{"compound": "tetragonal MgSnO2", "space_group": "#99", "method": "revPBE+D3", "formation energy [eV per atom]": -1.7}
{"compound": "trigonal TiNb2N3", "space_group": "#164", "method": "PET-OMat-S (machine-learned potential)", "remark": "without LO-TO splitting", "highest zone-center phonon frequency [cm⁻¹]": 531}
{"compound": "rhombohedral Fe2CuNi", "space_group": "#166", "method": "DFT-PBEsol", "formation energy [eV per atom]": 0.1}
{"compound": "Sn2Ge3Si3", "space_group": "Pm", "method": "PET-OMat-S (machine-learned potential)", "lowest optical phonon at the zone centre (negative if imaginary) [cm⁻¹]": 31.70}
{"compound": "WMoSe4", "system": "sheet", "method": "DFT-HSE06", "electron affinity [eV]": 3.5}
{"compound": "TaMoSe4", "system": "nanosheet, +2% uniaxial strain in its plane, at right angles to a shortest lattice vector", "method": "DFT-r2SCAN", "transverse strain in the plane [%]": -0.478}
{"compound": "trigonal Pt2CuAl6", "space_group": "#164", "system": "at 6 GPa", "method": "DFT-PBEsol", "volume [Å³ per atom]": 16}
{"compound": "orthorhombic ZrMoCu6", "space_group": "#25", "method": "EAM (force field)", "lowest optical phonon at the zone centre (negative if imaginary) [cm⁻¹]": 60.70}
{"compound": "Na3LiCrO4", "space_group": "P-1", "method": "PBE+U", "lattice constant a [Å]": 5.471, "lattice constant b [Å]": 5.674, "lattice constant c [Å]": 8.634}
{"compound": "ScYAlN3", "space_group": "I4mm", "method": "DFT-PBE", "volume [Å³ per atom]": 12}
{"compound": "rhombohedral barium titanate", "method": "revPBE", "calculated smallest direct gap [eV]": 2.601, "observed": "BaTiO3 (P4mm): smallest direct gap = 3.05 eV (298 K, optical absorption)"}
{"compound": "trigonal AlInGa2O6", "space_group": "#164", "system": "+1.5% biaxial strain in the (10-10) plane, other dimensions held", "method": "DFT-PBE", "energy relative to the unstrained cell [meV/atom]": 5.550, "mean in-plane stress, positive in tension [GPa]": 5.479}
{"compound": "orthorhombic YNbCoAu", "space_group": "#38", "system": "+1.5% uniaxial strain along [001]", "method": "WC", "density of states within about 0.2 eV of the Fermi level [states/eV per atom]": 0.530, "mean Fermi velocity [10⁵ m/s]": 3.458}
{"compound": "triclinic Te4Se5", "space_group": "#1", "system": "-1.5% biaxial strain in the (100) plane", "method": "DFT-PBEsol", "longest distance from Te to its first shell of neighbours [Å]": 3.263, "strain normal to the (100) plane [%]": 1.684}
{"compound": "rhombohedral RbO3Cl", "space_group": "#160", "system": "+0.8% uniaxial strain along [1-100]", "method": "PBE+D3(BJ)", "mean electronic relative permittivity": 2.299, "long-wavelength refractive index (mean over directions)": 1.516, "observed": "unstrained RbO3Cl (R3m): refractive index = 1.572 (at 589 nm, in the basal plane)"}
{"compound": "BAlAsBi", "space_group": "P3m1", "system": "on the lattice of BAlAsSb", "method": "PET-OMat-S (machine-learned potential)", "lowest optical phonon at the zone centre (negative if imaginary) [cm⁻¹]": 33.43}
{"compound": "orthorhombic Co3PdSi8", "space_group": "#47", "method": "PET-OMat-S (machine-learned potential)", "lowest optical phonon at the zone centre (negative if imaginary) [cm⁻¹]": 94.86}
{"compound": "In2Ga3AlAs6", "space_group": "Cm", "method": "HSE06@PBE", "calculated band gap [eV]": 0.9}
{"compound": "tetragonal TaSbO5", "space_group": "#107", "system": "at 7.5 GPa", "method": "DFT-r2SCAN", "remark": "doubtful", "hole mass (harmonic mean over directions) [m_e]": 1.432}
{"compound": "Co6Cu", "space_group": "P-3m1", "method": "DFT-PBEsol", "net magnetic moment [μB per atom]": 1.3}
{"compound": "trigonal ScYAl2O6", "space_group": "#164", "method": "DFT-PBE", "lattice constant a [Å]": 3.360, "lattice constant c [Å]": 11.57, "density [g/cm³]": 4.165, "mean distance to the nearest neighbour [Å]": 1.940, "shortest distance from O to its first shell of neighbours [Å]": 1.848, "longest distance from O to its first shell of neighbours [Å]": 1.940}
{"compound": "M'-lutetium tantalate", "system": "+2% uniaxial strain along [010], other dimensions held", "method": "HSE06@PBE", "calculated band gap [eV]": 6.1}
{"compound": "hexagonal RuCrCN", "space_group": "#186", "method": "SevenNet-l3i5 (machine-learned potential)", "remark": "without LO-TO splitting", "highest zone-center phonon frequency [cm⁻¹]": 673}
{"compound": "In2B2P3As", "space_group": "Pmm2", "system": "-0.75% biaxial strain in the (100) plane", "method": "DFT-PBEsol", "volume [Å³ per atom]": 18}